Computed values

barium calcium molybdenum oxide (BaCaMo<sub>2</sub>O<sub>8</sub>) (I-4) / DFT-PBEsol / density ρ 4.706 g/cm³ / average nearest-neighbor distance ⟨d<sub>NN</sub>⟩ 1.909 Å / unit cell dimension a 5.415 Å / c-axis length 11.97 Å / mean Mo–neighbor distance (4 nearest neighbors) 1.775 Å
wurtzite InP (P6<sub>3</sub>mc), (10-10)-oriented surface, 10.9 Å film / DFT-PBEsol / ionisation energy 5.16 eV; vs observed: InP (F-43m): ionisation energy 5.7 eV (photoemission threshold)
potassium gallium phosphide (K<sub>3</sub>GaP<sub>2</sub>) (C2/c) / PET-OMat-S (machine-learned potential) / ΔE<sub>f</sub> -0.39 eV per atom
SiO<sub>2</sub>, (110)-oriented film, about 11 Å thick, with Se for the outermost O / DFT-HSE06 / calculated lowest direct band-gap energy E<sub>dir</sub> 3.759 eV
Bi<sub>5</sub>SbTe<sub>9</sub> (Cm), freestanding sheet, 1 layer / PBE+D3(BJ) / CBM depth below vacuum 4.28 eV
ordered Hf<sub>0.5</sub>Ti<sub>0.5</sub>N (P4/mmm), (110)-oriented surface, 8.8 Å film / DFT-PBE (remark: doubtful: it includes the strain energy of another functional's geometry) / surface energy γ 1.43 J/m^2
Li2Ga (Cmcm), (010) surface, 18.7 Å film / PBEsol+D3(BJ) / E<sub>vac</sub> − E<sub>F</sub> 3.68 eV
intermetallic MnFe<sub>2</sub>Pt<sub>4</sub>Ni<sub>5</sub> (P4mm) / PET-OMat-S (machine-learned potential) / ΔE<sub>f</sub> -0.18 eV per atom
intermetallic PdNiAgIn<sub>2</sub> (P3m1), (11-20)-oriented surface, 6.5 Å film / SevenNet-0 (machine-learned potential) / surface energy γ 0.79 J/m^2
BNbO<sub>4</sub> (I4<sub>1</sub>/amd), neutral oxygen vacancy (V<sub>O</sub>), 36-atom cell, from the pure elements / DFT-PBE / formation energy E<sub>f</sub> 4.99 eV
intermetallic FePtNi<sub>2</sub> (P-6m2) / DFT-PBE / unit cell dimension a 2.637 Å / c-axis length 8.385 Å / density ρ 12.11 g/cm³ / average nearest-neighbor distance ⟨d<sub>NN</sub>⟩ 2.522 Å / minimum interatomic distance 2.484 Å
intermetallic AlCu (Pmmn), (001)-oriented surface, 5.2 Å film / DFT-r2SCAN / near-Fermi-level density of states (DOS, window half-width ≈ 0.2 eV) 0.311 states/eV per atom
Ti<sub>2</sub>SnSi<sub>3</sub>O<sub>12</sub> (P1) / SevenNet-0+D3(BJ) (machine-learned potential) / bulk modulus B 19 GPa
Cu2WP2Cl2 (Fmm2) / r2SCAN+SOC / calculated lowest direct band-gap energy E<sub>dir</sub> 0.981 eV
rutile (TiO<sub>2</sub>), (100)-oriented surface, 9.2 Å film / DFT-r2SCAN / surface energy γ 0.91 J/m^2; vs observed: TiO2 (rutile, P42/mnm): mean surface energy 2.2 J/m² (surface enthalpy)
TiTaAl4 (Amm2), (010) surface, 3.9 Å film / DFT-PBE / near-Fermi-level density of states (DOS, window half-width ≈ 0.2 eV) 1.062 states/eV per atom